{"formula": "orthorhombic B3 Fe2 W1", "sg": "Amm2, #38", "xc": "LDA", "net magnetic moment [μB/atom]": 0.39}
{"formula": "2H-WTe2", "xc": "GW (G₀W₀@PBE)", "computed smallest direct gap [eV]": 1.406}
{"formula": "ZrMoCN", "sg": "R3m", "xc": "SevenNet-0 (machine-learned potential)", "shear modulus (Hill average) [GPa]": 48.29, "Young's modulus (Hill average) [GPa]": 134.8, "elastic constant C11 [GPa]": 275.7, "elastic constant C12 [GPa]": 196.9, "elastic constant C13 [GPa]": 174.9, "elastic constant C33 [GPa]": 298.5}
{"formula": "trigonal Cd2 Hg1 S4 Zn1", "sg": "P3m1, #156", "case": "ordered P3m1 structure with 10% unlike-atom pairs", "xc": "PBEsol", "density [g/cm³]": 5.465, "mean distance to the nearest neighbour [Å]": 2.450, "lattice constant a [Å]": 4.038, "lattice constant c [Å]": 26.64}
{"formula": "HCrO2", "sg": "Pm", "case": "+2.4% uniaxial strain along [001]", "xc": "PBEsol", "largest spin moment on one atom [μB]": 2.696, "energy relative to the unstrained cell [meV/atom]": 1.861, "uniaxial stress, positive in tension [GPa]": 3.263}
{"formula": "trigonal Hg2 Mg1 S3", "sg": "P3m1, #156", "xc": "PBEsol", "elastic constant C33 [GPa]": 88.28, "elastic constant C44 [GPa]": 14.09, "Poisson's ratio (Hill average)": 0.373, "longitudinal speed of sound in a polycrystal [km/s]": 3.700, "transverse speed of sound in a polycrystal [km/s]": 1.664, "elastic Debye temperature [K]": 192.4}
{"formula": "Al3PAs2", "sg": "P3m1", "xc": "r2SCAN", "volume [Å³/atom]": 22.1}
{"formula": "tetragonal Cd2 Se3 Zn1", "sg": "I-4m2, #119", "case": "+3% (001) biaxial strain", "xc": "r2SCAN", "volume [Å³/atom]": 27.2}